Q: What does r²SCAN+rVV10 give for the reaction B-O + H2 → B-H + H-O of one molecule with one B-O bond in BSG (Si₃₀B₈O₇₂, B:Si = 4:15) (for cleavage of one typical 1.37 Å bond between the B under attack (bound to 3 O) and the departing O (bound to 1 B and 1 Si, bond angle 118°)) (remark: the glass is a bond-switching model)?
A: The zero-point correction to the energy of the molecule beside the bond before it reacts (relative to the free gas and the empty glass) is 0.14 eV.

Q: What does r²SCAN+rVV10 give for the reaction As-Se + NH3 → As-NH2 + H-Se of one molecule with one As-Se bond in vitreous As₂Se₃ (for one representative 2.5 Å As–Se bond, attacked As coordinated by 3 Se, leaving Se by 2 As, As–Se–As angle 88°) (remark: a learned potential made the glass)?
A: The zero-point correction to the energy of the molecule beside the bond before it reacts (relative to the free gas and the empty glass) is 0.11 eV.